Simulation summary

crystal; space group; theory; remark; formation energy [eV atom⁻¹]
BaCaTi2O6; P4/mmm; PBE; doubtful: it includes the strain energy of another functional's geometry; -3.30
Nb1 S2 Se2 W1; #156; PBE+D3(BJ); -; -0.86